Compound; Space group; System; Theory; Remark; Calculated energy gap [eV]; experiment
Na4AgF3Br2; Immm; -2% uniaxial strain along [010]; r²SCAN; -; 2.2; -
Co₃NiRu; R3m, No. 160; -; r²SCAN; -; 0.0; -
NbVO5; Cm; +6.75% shear strain between [010] and [100]; GGA-PBE; -; 1.8; -
AuC₂N₂Rb; R3̄, No. 148; -; PBEsol+D3(BJ); -; 3.3; -
Hf₂O₉Pb₃Zr; Amm2, No. 38; -; r2SCANh; -; 3.7; -
AlPSZn; R3m, No. 160; -; HSE06@PBE; -; 3.0; -
BiBr₆Cs₂Tl; Fm3̄m, No. 225; -2.4% equibiaxial strain in (001), other strain components zero; HSE06@PBE; -; 1.9; -
CdMgO₆Zn₄; Cm, No. 8; +1.8% shear deformation between [001] and [010]; vdW-DF2; -; 1.1; -
Hf₄PtSi₃; Pm, No. 6; cell parameters taken from Ti₄PtSi₃; GGA-PBE; -; 0.0; -
orthorhombic tridymite (SiO2); C2221; -; SCAN; -; 6.2; SiO2 (phase not stated): band gap = 8.8 eV
N₂SnZn; P3m1, No. 156; -; B3LYP; doubtful: the k-mesh, or the interpolation on it, may be too coarse; 0.5; -
GaIn3N4; P3m1; +3.6% shear strain between [11-20] and [0001]; PBE+SOC; -; 0.0; -